First-principles data

ZnCdO2 in #156, (11-20) facet, 8.4-Å-thick slab / DFT-PBEsol / electron affinity 5.04 eV
chromium trichloride, Ti_Cr in a sheet, sublattice concentration 1/8 / DFT-PBE / electron affinity 5.12 eV